We ran r2SCAN+rVV10 on PdRb4Sb4 (space group C2/m) and found that its theoretical density is 4.69 g/cm3, its E_compound − E_competing phases is 53 meV atom⁻¹ and its energy of cohesion is 2.62 eV per atom.